Computed values

Al4CO4 (Cmc21) | evGW0@r²SCAN | computed widest gap near the Fermi level: 6.207 eV | computed gap between filled and empty levels: 6.207 eV
ordered Ge$_{0.625}$Si$_{0.375}$ (No. 6), neutral silicon on the germanium site (SiGe) (site 5 of 5), 32-site supercell | HISS | computed widest gap near the Fermi level: 1.049 eV | computed gap between filled and empty levels: 1.049 eV